First-principles data

Crystal & Symmetry & Case & Method & Remark & Result \\
\hline
β-Si3N4(0001) with 6.0 NH2 and 6.0 NH per nm² & - & reaction N-H* + Sb(NMe2)3 → N-Sb(NMe2)2* + HNMe2 (first ligand exchange), 1.50 nm² cell & HSE06-D3(BJ)//r2SCAN+rVV10 & r2SCAN+rVV10 missed its lab check on barriers; includes a rearrangement after desorption & overall activation energy, largest rise from any state to a later one, with desorption included 0.93 eV \\
Re on In's site in free-standing monolayer InSe & - & - & rev-vdW-DF2 & a lower bound, as the guest's own compounds aren't counted; not checked against measurements & neutral defect formation energy under In-rich conditions, with μ_Re referenced to hcp Re 3.88 eV; neutral defect formation energy under Se-rich conditions, with μ_Re referenced to hcp Re 2.99 eV \\
SiH$_{2}$CH$_{3}$ adsorbate on CoSi$_{2}$(111) (Si termination) precovered with diisopropyl-diazabutadiene at 0.7 nm⁻² & - & 1.49 nm² cell, iPr-dad: 1,4-diisopropyl-1,4-diazabutadiene & optB88-vdW//rev-vdW-DF2 & the same calculation in rev-vdW-DF2 missed its lab check on clean surfaces & formation energy relative to CH$_{4}$(g), SiH$_{4}$(g) and H$_{2}$(g) -0.66 eV \\
bare germanium (001) wafer surface, 2×1 reconstructed & - & reaction SiH4(g) → SiH3* + H* (dissociative adsorption; SiH3 goes to the Ge atom and H to the B atom) at the two atoms of one dimer (bare Ge and bare B), surface cell area 2.56 nm² & RPBE//r2SCAN+rVV10 & not checked against measurements & reaction energy relative to the separated reactants -1.15 eV \\
beta-gallium(III) oxide & C2/m & Sb dopant on a Ga site, on Ga bonded to 6 O at 2.00 Å on average, magnetization 0 μB per cell at charge +2 and 1 μB per cell at charge +1 & HSE06 & one charge is never the lowest (negative U) & (+1/+2) level relative to the valence band maximum 3.76 eV; (+1/+2) level's depth below the conduction band minimum 0.45 eV \\
Ruddlesden-Popper-type Sr$_{5}$Ti$_{4}$O$_{13}$ with 2 K and 2 Ta substituting for Sr and Ti, respectively, per 2 formula units & - & lowest-energy configuration located, stress-free, space-group symmetry C2, ideal Ruddlesden-Popper axes with a ≤ b, clamped single domain at 0 K & PBEsol & the same calculation in r2SCAN+rVV10 missed its lab check; the cell is polar, so this may be a frozen ferroelectric's response & ε$_{r}$ along b between E = −1 and +1 MV/cm 143; field-induced polarization along b at 1 MV/cm 12.55 μC/cm2; stored energy density U under an electric field of 1 MV/cm along b 4.35 J/cm³ \\
monoclinic IGZO & P2/m & complex formed by a N dopant on an O site and a Zn-on-Ga antisite, ordered cation arrangement, at the O site with 1 Ga and 3 In nearest neighbours, mean distance 2.15 Å, net magnetization 1 μB in charge state +3 and 2 μB in charge state +2, metastable structure in charge state +2 & HISS & it has rearranged away from the named sites; an unsure charge correction; from an extrapolated curve; such barriers missed their lab check, and real ones can be far lower & classical electron trapping barrier from configuration-coordinate potential energy curves, defect charge +3 before capture 0.07 eV; Marcus electron-capture barrier, q = +3 0.09 eV; Marcus barrier for hole capture in charge state +2 1.28 eV \\
HfN & Fm-3m & Br trapped at a vacancy of Hf, Br next to 6 N and 4 Hf & r2SCAN & rough, from a coarse k-mesh & relaxation volume 11.1 Å³ \\
amorphous-phase HfO$_{2}$ & - & reaction Hf-O + H2S → Hf-SH + H-O of one molecule with one Hf-O bond, one bond selected for low E$_{TS}$, r = 2.12 Å, CN(attacked Hf) = 7 O, CN(leaving O) = 3 Hf, θ(Hf–O–Hf) = 103° and 141° relative to the bond & r2SCAN+rVV10 & not checked against measurements; a learned potential made the glass; other bonds change too; the search is unsure in glasses with a metal & energy of the unreacted molecule adjacent to the bond vs. the isolated molecule and guest-free glass 0.33 eV \\
reactant complex (RC) for the abstraction Zn(C$_{2}$H$_{5}$)$_{2}$(g) + NH$_{2}$(g) → Zn(C$_{2}$H$_{4}$)(C$_{2}$H$_{5}$)(g) + NH$_{3}$(g) & - & doublet state & ωB97X-D3(BJ) & - & entropy minus the summed entropies of the isolated reactants, all at 1 bar and 298 K -121.4 J/(mol K); internuclear distance R(Zn–N) of the additional bond between the two reactant fragments 1.83 Å; order of the additional zinc-nitrogen bond between the two reacting species from Mayer analysis 0.98; net charge of the first reactant fragment from Hirshfeld population analysis 0.30 e; total spin population on the atoms of the first reactant 0.98 \\
CHCHCCHCCH adsorbed on Ir(100) & - & - & optB88-vdW//rev-vdW-DF2 & the same calculation in rev-vdW-DF2 missed its lab check & E$_{f}$ (vs. CH$_{4}$(g), H$_{2}$(g)) 4.67 eV \\
amorphous 2:3:1 indium-gallium-zinc oxide & - & H atom (neighbours Ga at 1.61 Å (which has 3 O), Zn at 2.03 Å (4 O); nearest O at 2.51 and 2.53 Å) at an O vacancy holding one H (charge +1; as H on metal; the missing O was bonded to 2 Ga and 1 Zn; nearest metals Ga at 1.7 Å, Ga at 1.7 Å, Zn at 2.6 Å, Ga at 3.5 Å and Zn at 3.5 Å) & r2SCAN & such values missed their lab check, which had only other elements; a learned potential made the glass; includes a lasting rearrangement of the glass & C_Q (e²qQ/h) of ²H 0.066 MHz; η (EFG) 0.12 \\
antipolar orthorhombic (Pbca) ZrO2 with Sr on 6.25% of the cation sites and compensating vacancies on 3.12% of the O sites & - & clamped to the polar phase's (001) plane at -2% biaxial strain, in its own lowest orientation, one quasi-random Zr30Sr2O62 cell & HSE06 on r2SCAN+rVV10 geometries & not checked against measurements & computed band gap (counting any defect levels) 5.3 eV \\
substitutional Sb_Si at the coincidence-site interface of C54-structure TiSi$_{2}$(001) with bcc-Ta(110) & - & 1 solute atom per 1.18 nm², 6:15 surface cell match, 10.7° rotation, Ta strained by 1.6% and 0.2%, a < b < c setting & RPBE & the same calculation in r2SCAN missed its lab check; an idealized interface, with no sites tried inside the Ta; the conductor would break within itself first & Rice-Wang change in cleavage work per impurity atom (negative when embrittling), impurity left on the TiSi$_{2}$ side of the cleaved interface -1.01 eV \\
amorphous gallium-zinc oxide (5:1 Ga:Zn) & - & O atom (bonded to 3 Ga; 2.30 Å from the defect) at interstitial H (charge +1; as a hydroxyl; nearest metals Ga at 2.3 Å, Ga at 2.3 Å, Ga at 2.5 Å, Ga at 3.3 Å and Ga at 3.3 Å) & r2SCAN & not checked against measurements; a learned potential made the glass; without the cell's charged background, about 0.2 eV higher per unit of positive charge; with the core hole its sign may differ & initial-state O 1s binding energy relative to the average for oxygen in the defect-free film 0.01 eV; initial-state O 1s core-level binding energy shift relative to the same atom in the defect-free structure 0.16 eV \\
amorphous In2O3 & - & O atom (bonded to 3 In; to 4 In without the defect; 3.58 Å from the defect) at an O vacancy with one H 3.8 Å away (charge -1; as H on metal; the missing O was bonded to 3 In; the metals nearest to the vacant site are In at 1.8 Å, In at 1.9 Å, In at 2.2 Å, In at 3.5 Å and In at 3.5 Å) & HSE06 on r2SCAN geometries & such values missed their lab check; a learned potential made the glass; it may ionize in a larger cell; metals trap two of the electrons, and in HSE06 such forms are almost never as stable as charge +1 & ¹⁷O quadrupolar coupling constant C_Q 3.78 MHz \\
clean ZrN(100) surface with an adsorbed Zn_3 cluster & - & most stable structure located, not reacted with the substrate & r2SCAN+rVV10 & this method missed its lab check; the program warned about an electronic state & energy to remove one atom from the cluster as an isolated adatom 0.29 eV \\
Au adatom on Mo(100) & - & - & transition-state theory on RPBE with PBEsol's prefactor & the same calculation in r2SCAN+rVV10 missed its lab check on barriers & single-path hopping rate in the most favorable direction at 25 °C 4e+06 s⁻¹; single-path hopping rate in the most favorable direction at 100 °C 5.1e+07 s⁻¹; single-path hopping rate in the most favorable direction at 250 °C 9.4e+08 s⁻¹; single-path hopping rate in the most favorable direction at 400 °C 4.7e+09 s⁻¹ \\
amorphous indium-zinc oxide (1:3 In:Zn) & - & O atom (bonded to 3 In and 1 Zn at 1.98 to 2.26 Å), non-defective cell, melt-quench realization 7 & HSE06 on r2SCAN geometries & such values missed their lab check; a learned potential made the glass; the sign means little, as η is near 1 & ¹⁷O quadrupolar coupling constant C_Q 2.40 MHz \\
gaseous RuOBr & - & name: bromooxoruthenium & G0W0@ωB97X-D3(BJ)//ωB97X-D3(BJ) & not checked against measurements; a ground state's spin is unsure & ionisation energy of occupied level 19, counted from the highest, degenerate levels grouped 29.4 eV \\
layered hexagonal GaN (flatness imposed) with an As content of 2.08% on the anion sublattice & - & Ga$_{48}$N$_{47}$As periodic cell, no epitaxial constraint, relaxed lattice & PBEsol & not checked against measurements & cell length a 3.319 Å; c 4.800 Å \\
zinc blende gallium phosphide & - & complex formed by a N dopant on a P site and a Si dopant on a Ga site, charge 0, spin 1/2, about Cs symmetry, nucleus: N with 1 Si at 1.83 Å and 3 Ga at 2.12 to 2.14 Å, part of the defect, 1.83 Å from the atom with the most spin & DD-PBE0 on HSE06 geometries & probably depends on the cell's size & isotropic hyperfine parameter A$_{iso}$ of ¹⁴N 201 MHz; dipolar hyperfine coupling T of ¹⁴N (A∥ = A$_{iso}$ + 2T) 0.27 MHz; ¹⁴N NQCC 0.56 MHz; N↑ − N↓ in the atom's Voronoi cell 0.081 electrons \\
the aqueous cleavage of the Si-O bond of SiF3-OSiH3 (a cluster model of SiO2) by water (helped by H3PO4) & - & 3 further explicit waters, etchant at 1 mol/L, associative path & PBE0-D3(BJ)/SMD//B3LYP-D4 & this method missed its lab check & Gibbs free energy of the product complex relative to the separated reactants at 25 °C 22.1 kJ/mol \\
Sn(NMe2)4 adsorbed on bare Cu2O(111) & - & adsorbed without dissociation, 0.81/nm² & r2SCAN+rVV10 & not checked against measurements & adsorption energy, defined as E(adsorbate/surface) − E(surface) − E(free adsorbate) -3.68 eV \\